When an isolated sheet of orthorhombic SiP₂ (Pbam) (2-layer stack) is calculated with DFT (LDA), the electron affinity is 4.51 eV.